DFT results

Q: What does transition-state theory on optB88-vdW//r²SCAN+rVV10 (no better than guessing on published processes) give for the initial uptake of bis(cyclopentadienyl)dimethylhafnium after the inhibitor butanal (100 Pa; a full layer wherever it stays) on clean W(110) vs. a-Si3N4, σ(NH2) = 4.3 nm⁻², σ(NH) = 4.3 nm⁻² (precursor pressure at the surface 10 Pa) (remark: r2SCAN+rVV10 missed its lab check on sticking probabilities; first steps on ideal surfaces, not a film's selectivity; one patch of a glass that a learned potential made; the slab has a lower form; this approach missed its lab check on selectivity; uptake on W(110) is rough)?
A: The lg of the substrate-to-substrate uptake rate ratio, W(110) divided by Si3N4, T = 150 °C is 3.8 and the lg of the substrate-to-substrate uptake rate ratio, W(110) divided by Si3N4, T = 250 °C is 3.2.